First-principles data

1. CuAuIn intermetallic (Imma, no. 74): r²SCAN formation energy -0.1 eV/atom
2. LaPdCuSn2 (P4/nmm): r²SCAN formation energy -0.7 eV/atom
3. sodium trichloride (Pm-3n, no. 223): r²SCAN formation energy -0.8 eV/atom
4. Ba<sub>8</sub>RhAu<sub>2</sub>Zn intermetallic (P2/m, no. 10): r²SCAN formation energy -0.4 eV/atom
5. Y<sub>2</sub>Ni<sub>3</sub>Al<sub>5</sub> intermetallic (Cmc2<sub>1</sub>, no. 36): r²SCAN formation energy -0.6 eV/atom
6. As<sub>2</sub>S<sub>6</sub>Sn<sub>3</sub> (P-3, no. 147): r2SCAN+rVV10 formation energy -0.3 eV/atom
7. sodium beryllium sulfide (Na<sub>6</sub>BeS<sub>4</sub>) (P6<sub>3</sub>mc, no. 186): r²SCAN formation energy -1.3 eV/atom
8. Rh<sub>2</sub>ZnGa<sub>2</sub> intermetallic (P4/mbm, no. 127): r²SCAN formation energy -0.5 eV/atom
9. protactinium technetium oxide (PaTcO<sub>5</sub>) (C2/c, no. 15): r²SCAN formation energy -2.7 eV/atom
10. C<sub>3</sub>Ge<sub>3</sub>Nb<sub>4</sub>Ti<sub>2</sub> (C2/c, no. 15): r²SCAN formation energy -0.7 eV/atom
11. cesium bismuth scandium telluride (Cs<sub>3</sub>BiSc<sub>2</sub>Te<sub>6</sub>) (C2/m, no. 12): r2SCAN+rVV10 formation energy -1.2 eV/atom
12. Pd<sub>4</sub>ZnAl<sub>3</sub> intermetallic (R-3m, no. 166): r²SCAN formation energy -0.8 eV/atom
13. C6H18Si2Te (C2/c): r2SCAN+rVV10 formation energy -0.2 eV/atom
14. STeZr (P3m1, no. 156): r2SCAN+rVV10 formation energy -1.4 eV/atom
15. RbMoF6 (Immm): r2SCAN+U formation energy -2.8 eV/atom; vs measured: RbMoF6 (phase not stated): formation enthalpy -2084 kJ/mol, or -2.7 eV/atom
16. KO<sub>8</sub>P<sub>2</sub>U (R-3, no. 148): r2SCAN+U formation energy -2.8 eV/atom